## ZrTiSi2 (Pmn21)
PET-MAD-S 1.6 (machine-learned potential) results
wavenumber of the lowest-lying optical phonon at the Brillouin zone centre (negative if imaginary): 153.3 cm⁻¹

## TaGeSi (I4mm), +2% uniaxial deformation along [110]
DFT-PBE results
mean atomic volume: 15.9 A^3/atom

## In5PAs4 (I-4m2)
MACE-MPA-0 (machine-learned potential) results
mean atomic volume: 29.1 A^3/atom

## W3Mo2 (Fmmm), biaxial ε_∥ = -1%, (001) plane
DFT-PBE results
density of electronic states g(E) within roughly 0.2 eV on either side of the Fermi level: 0.512 states/eV per atom
strain energy: 5.232 meV atom⁻¹
mean in-plane stress σ_∥ (positive = tensile): -5.319 GPa

## TaPt2Si3 (Pmc2_1)
DFT-PBEsol results
density of electronic states g(E) within roughly 0.4 eV on either side of the Fermi level: 0.300 states/eV per atom

## BaAl2 (Fd-3m)
DFT-PBEsol results
incompressibility: 47 GPa

## Pb2SnHgTe4 (P4/mmm), +1.5% biaxial strain in the (110) plane
DFT-PBEsol results
mean atomic volume: 32.1 A^3/atom

## B2 RhAl
DFT-PBE results
incompressibility: 193 GPa

## CsTaTe3 (P6_3/mmc)
SevenNet-0 (machine-learned potential) results
remark: without LO-TO splitting
maximum zone-center phonon frequency (no LO-TO splitting): 114 cm⁻¹

## SbB7N8 (P-6m2), using the AlB7N8 cell parameters
PBE+D3(BJ) results
calculated VBM–CBM gap: 0.00 eV

## diamond cubic Sn
DFT-PBE results
density of electronic states g(E) within roughly 0.2 eV on either side of the Fermi level: 0.084 states/eV per atom

## Cd4S2SeTe (Pm)
PBE+D3(BJ) results
wavenumber of the lowest-lying optical phonon at the Brillouin zone centre (negative if imaginary): 24.97 cm⁻¹